With r2SCAN+U, we obtain for monoclinic TiRuO4 (Cc) a ΔEf of -2.26 eV per atom.

With r2SCAN+rVV10, we obtain for orthorhombic RhTe2 (rhodium ditelluride) (Pnma) (spin-paired calculation) a ΔEf of -0.47 eV per atom.

With r²SCAN, we obtain for Mn2FeGa (Imm2) a ΔEf of -0.12 eV per atom.

Calculations on Cu2Sn3SiN4 (P21) with r2SCAN+rVV10 yield a ΔEf of -0.21 eV per atom.

Calculations on orthorhombic ScTiVN3 (Imm2) with r²SCAN yield a ΔEf of -1.81 eV per atom.

Calculations on triclinic Mg4BeSi5F30 (P-1) with r²SCAN yield a ΔEf of -3.54 eV per atom.

With r²SCAN, we obtain for orthorhombic TiRu2O6 (Pbcn) a ΔEf of -1.83 eV per atom.

With r2SCAN+rVV10, we obtain for tetragonal CrP2N5 (P4/nmm) a ΔEf of -0.34 eV per atom.

With r²SCAN, we obtain for trigonal CrAuAl2 (P-3m1) a ΔEf of -0.34 eV per atom.

Calculations on triclinic CrNbO5 (P-1) with r2SCAN+U+rVV10 yield a ΔEf of -2.27 eV per atom.

With r2SCAN+rVV10, we obtain for tetragonal KLiMgTe2 (I-4m2) a ΔEf of -1.20 eV per atom.

Calculations on monoclinic Y2RuO7 (C2/m) with r2SCAN+rVV10 yield a ΔEf of -2.26 eV per atom.